Computed values

[HSE06-D3(BJ) on r²SCAN+rVV10 geometries] bilayer of boron phosphide on MoSSe (Se-Mo-S from the bottom) in AbA Cb stacking, stacking sequence read from the bottom up, capital letters denote anions, lattice-matched by strain (remark: not checked against measurements; sensitive to the layer spacing, which this method didn't relax): energy vs. the AbA Ba stacking = -35.41 meV per unit cell
[r²SCAN+rVV10] bilayer of boron phosphide on WSSe (S-W-Se from the bottom) with its upper layer shifted 1/6 of the cell's long diagonal from AbA Ac stacking, sites lettered from the bottom, anions in capitals, strained to a common lattice, AbA Ba is at 1/3 (remark: not checked against measurements): energy vs. the AbA Ba stacking = 12.93 meV per unit cell, van der Waals gap (distance between facing atomic planes) = 3.751 Å, potential step ΔV (upper minus lower vacuum) = 774.1 mV